Relaxed structures from a DFT study of a free-standing 0.81 nm diameter [100] nanowire of Al3Hf (I4/mmm); D022 structure, 12 atoms per repeat

They can include metastable forms, forms that only their symmetry keeps from distorting, and reference structures, such as a clean host or a free molecule. Many lattices were held, and may come from another functional.

A wire (9 Al and 3 Hf atoms), relaxed in PBEsol:
12
Lattice="3.919 0 0 0 17.9 0 0 -8.95 15.5018" pbc="T F F"
Al 1.959 3.628 4.644
Al 0 5.533 4.714
Hf 0 3.398 6.602
Al 1.959 5.475 6.698
Hf 0 7.446 6.724
Al 1.959 1.387 7.011
Al 1.959 3.555 8.747
Al 0 1.459 8.817
Al 0 5.503 8.755
Al 1.959 7.378 8.798
Al 0 3.46 10.629
Hf 1.959 5.478 10.873

A wire (9 Al and 3 Hf atoms, spin-polarized), relaxed in r2SCAN:
12
Lattice="3.919 0 0 0 17.9 0 0 -8.95 15.5018" pbc="T F F"
Al 1.959 3.699 4.602
Al 0 5.555 4.699
Hf 0 3.367 6.586
Al 1.959 5.472 6.694
Hf 0 7.464 6.695
Al 1.959 1.364 7.102
Al 1.959 3.563 8.741
Al 0 5.486 8.739
Al 0 1.444 8.84
Al 1.959 7.346 8.807
Al 0 3.466 10.609
Hf 1.959 5.475 10.896
